Crystal & Space group & System & Method & Remark & Result \\
\hline
tetragonal Mo4CrMn3 & P4/mmm & under biaxial strain of +3% in the (001) plane, other dimensions fixed & mBEEF & doubtful & DOS within ~0.2 eV of EF 0.909 states/eV per atom; spin polarization near EF 31.55 %; highest spin magnetic moment among all atomic sites 3.157 Bohr magnetons \\
hexagonal TaW3Se8 & P-6m2 & biaxially strained by -0.8% in the (0001) plane & r²SCAN+rVV10 & - & atomic volume 21 A^3/atom \\
tetragonal BaNiPb3 & I4mm & - & PBEsol & - & atomic volume 27 A^3/atom \\
tetragonal V3As2 & P4/m & biaxially strained by -3% in the (110) plane & PBEsol & - & DOS within ~0.4 eV of EF 0.815 states/eV per atom; spin polarization near EF 7.58 %; highest spin magnetic moment among all atomic sites 0.754 Bohr magnetons; ⟨σ∥⟩ (tension positive) -9.567 GPa \\
Mn3AsCl2Br & Pm & - & r2SCAN & - & DOS within ~0.2 eV of EF 0.518 states/eV per atom; spin polarization near EF -81.99 %; highest spin magnetic moment among all atomic sites 4.457 Bohr magnetons \\
Mg2Hg3ZnS6 & P3m1 & - & AM05 & - & directionally averaged hole effective mass (harmonic mean) 0.338 m0 \\
monoclinic Gd2TaNbO8 & P2 & - & r2SCAN & - & highest spin magnetic moment among all atomic sites 6.750 Bohr magnetons; median energy of optical transitions 8.830 eV \\
orthorhombic bismuth tungsten oxide & Aea2 & - & PBEsol & - & theoretical min. direct gap 1.965 eV \\